First-principles data

MgMo2O4 [Fd-3m], (311) surface by r2SCAN+U (remark: may be polar) → surface energy 1.79 J m⁻²
Nb4Cu3 [P6/mmm], (0001) surface plane by the study of adsorption in BEEF-vdW (on RPBE's structures) → σ(E_ads) of OH from the BEEF-vdW ensemble 0.26 eV, BEEF-vdW ensemble uncertainty in the Cl adsorption energy 0.18 eV, standard deviation of E_ads(Cl) − E_ads(OH) over the BEEF-vdW ensemble 0.15 eV
Ho6P5 [C2/m], (131) surface plane by r2SCAN → adsorption energy of intact NH3 (r²SCAN) -1.03 eV
SrNi2Ga2 [Fddd] by r2SCAN → cell volume per atom 18.6 Å³ per atom
hexagonal GST-147 by r2SCAN+rVV10 (remark: without spin-orbit coupling) → calculated band gap Eg 0.31 eV [experiment: GeSb4Te7 (amorphous): optical gap = 0.5 eV (film, optical transmission)]
La5Au2 [C2/c], (312) surface plane by r2SCAN (remark: perhaps lowered by a distortion) → surface energy 0.84 J m⁻²
ZrMnNi [Amm2] by r2SCAN → net spin moment 0.86 μ_B/atom
Bi2AsSe2 [C2/m] by HSE06 → calculated band gap Eg 0.41 eV
La4Al2O [I4/mmm] by r2SCAN → elongation of the Wulff shape 1, flatness of the Wulff construction 1.25, area fraction of the dominant facet family in the Wulff shape 27 %, weighted surface energy γ̄ (Wulff shape) 0.77 J m⁻², formation energy of a 5 nm nanoparticle -0.872 eV per atom, sphericity Ψ of the equilibrium particle shape 0.95
ErIrSn [P-62m], (30-32) surface plane by r2SCAN → surface energy 1.35 J m⁻²
ordered Mg0.5Zn0.5S [P-4m2], (112) surface plane by r2SCAN → E_vac − E_VBM 6.50 eV
CaSn4Te5 [I4/mmm] by r2SCAN+rVV10 → cell volume per atom 32.1 Å³ per atom
titanium pyroarsenate (TiAs2O7) [C2/c] by r2SCAN → calculated smallest direct band-gap energy Eg,dir 3.47 eV
LaAu3Zn2 [P6/mmm] by r2SCAN → cell volume per atom 19.8 Å³ per atom
orthorhombic bismuth tantalate, Ga_i by r2SCAN, against HSE06's band edges → donor energy level below the bottom of the conduction band 0.90 eV, acceptor ionization energy ΔEA from the valence band edge 3.55 eV, deepest defect energy level (above the VBM or below the CBM, whichever is closer) 1.25 eV
orthorhombic Li2NiO2 by r2SCAN+U → mass per unit volume 3.76 g/cm3, formation energy ΔEcp relative to the most competing phases 56 meV per atom
Hf3CS3 [I4132] by r2SCAN → mass per unit volume 8.81 g/cm3, formation energy ΔEcp relative to the most competing phases 2 meV per atom, cohesive energy 6.70 eV per atom, total DOS at the Fermi energy 0.27 per eV per atom
monoclinic thulium carbodiimide by HSE06 (remark: 4f levels left out) → calculated smallest direct band-gap energy Eg,dir 3.86 eV, calculated electronic band gap Eg with SOC included 3.57 eV
La16IrSi11 [P-4], (110) surface by r2SCAN → surface energy 1.02 J m⁻²
CrFe3B2 [Fmm2] by r2SCAN → maximum on-site magnetic moment 2.46 μ_B, magnetic polarization J 1.54 T, modulus of the electron spin polarization P(EF) 27 %, energy of the lowest non-ferromagnetic order relative to the ferromagnetic state 19 meV per magnetic atom
PtBe8Ge7As16 [I-4], (123) surface plane by r2SCAN → surface energy 1.01 J m⁻²
CoRu3 [P-6m2], (0001) surface plane by r2SCAN → H2O adsorption energy (r2SCAN) -0.53 eV, NH3 adsorption energy (r2SCAN) -1.01 eV, adsorption energy of H2O relative to that of NH3 at the r²SCAN level 0.473 eV
lithium uranate (Li2UO4) [Pnma] by r2SCAN → modulus of elasticity in shear 44 GPa, Young's modulus of elasticity 111 GPa
GaGeO3 [P-31m] by the study of doping limits (r2SCAN, against HSE06's band edges) → n-type dopability limit below the conduction-band minimum (CBM) 0.68 eV, E_pin(p-type) − E_VBM 2.26 eV
ScInTe3 [R3m] by r2SCAN+rVV10 → cell volume per atom 33.1 Å³ per atom
ZnGaON [Pmc21] by derived from HSE06, and from the study of doping limits (r2SCAN, against HSE06's band edges) → doping-limit window width 0.61 eV
TiSnO4 [I41md] by HSE06 → calculated band gap Eg 3.44 eV
Cd2ZnSe3 [Imm2] by r2SCAN → bulk modulus K 55 GPa
Mg18Hg17SnS36 [C2] by r2SCANh → net spin moment 0.00 μ_B/atom
SrHg2Cd9 [I41/amd] by r2SCAN → cell volume per atom 23.3 Å³ per atom
Co2Si(P2O7)2 [C2/c] by r2SCAN+U → calculated band gap Eg 3.75 eV
Ca2VPt7P3 [I-4m2] by r2SCAN (remark: the magnetic order is undecided) → net spin moment 0.00 μ_B/atom